DFT results

Q: What does r²SCAN+rVV10 give for a single Cu adatom at a close-packed step, with Mg in every second site of its edge, of Cu(100) (remark: this method missed its lab check on barriers; the search for paths was incomplete; the adatom is metastable, as it's lower once it enters or rearranges the surface; the added element's arrangement is assumed)?
A: The Ea for hopping on the upper terrace is 0.639 eV, the diffusion barrier for hopping along the lower step edge is 0.587 eV, the hopping barrier for interlayer transport down the step, measured from the upper-edge site is 0.742 eV, the EES (hopping), descent saddle relative to terrace saddle is 0.239 eV, the step-descent barrier by exchange, from the upper step edge is 0.184 eV and the ES barrier for descent by exchange, E_saddle(step) − E_saddle(terrace) is -0.319 eV.